amorphous InGaZnO4 (cooled at 270 K/ps), O atom (bonded to 2 In and 2 Ga; 2.52 Å from the defect) at interstitial H (charge +1; as a hydroxyl; nearest metals Ga at 2.4 Å, In at 2.6 Å, In at 2.8 Å, Zn at 2.9 Å and Ga at 3.1 Å); LAK on r2SCAN geometries (remark: such values missed their lab check; a learned potential made the glass); ¹⁷O quadrupole coupling C_Q (eQV_zz/h): -2.59 MHz